At the BLYP level, a Ti_Nb center in cubic ordered Ta0.5Nb0.5W in F-43m (1 out of 8) shows an electronic density of states near the Fermi level (within about 0.4 eV) of 0.735 states/eV per atom.
At the DFT (r2SCAN) level, orthorhombic MnFe5PtPd in Amm2 shows an electronic density of states near the Fermi level (within about 0.4 eV) of 0.621 states/eV per atom, a near-EF spin polarization of -54.74 % and a maximum local spin moment of 3.824 μB.
According to DFT (PBEsol), a Bi_Sn center in rhombohedral AgSn2Sb in R-3m (1 out of 14) has an electronic density of states near the Fermi level (within about 0.4 eV) of 0.447 states/eV per atom.
At the DFT (r2SCAN) level, a neutral Sc-on-Al antisite in ScFe2Al4 in I4/mmm (28-atom cell) shows an electronic density of states near the Fermi level (within about 0.4 eV) of 0.517 states/eV per atom, a near-EF spin polarization of -8.62 %, a total magnetic moment per cell of 14.89 μB and a maximum local spin moment of 2.260 μB.